Calculations on a (001)-oriented polar orthorhombic ZrO₂ film (space group Pca2_1) between two short-circuited RhAl(110) electrodes (8 cation planes thick, CsCl-type RhAl strained to fit the film, abrupt single-domain model, polarization counted from cubic fluorite, polarized from bottom to top, with one O moved from the film's outermost layer into the electrode at the top interface, one per 80 Å², neutral cell) with LDA on r2SCAN+rVV10 geometries (remark: the same calculation in r2SCAN+rVV10 missed its lab check; an electrode reconstructed; the defect may be spread over several sites; includes a slide or shear of the stack) yield a total-energy change for uptake of that oxygen atom by the electrode of 2.37 eV. With r2SCAN+rVV10, we obtain for a shorted capacitor of polar (Pca21) Hf0.5Zr0.5O2 (001) between Nb(110) electrodes (8 cation planes thick, ordered alloy, bcc Nb strained to fit the film, abrupt single-domain model, polarization counted from cubic fluorite, polarized from bottom to top, with one O moved from the film's outermost layer into the electrode at the top interface, one per 79 Å², neutral cell) (remark: this method missed its lab check) a total-energy change for uptake of that oxygen atom by the electrode of 0.79 eV.